Computed values

LiRuF<sub>5</sub> (C2/c); r2SCAN meta-GGA; average QTAIM charge of Li 0.93 e; average QTAIM charge of Ru 2.24 e; average QTAIM charge of F -0.63 e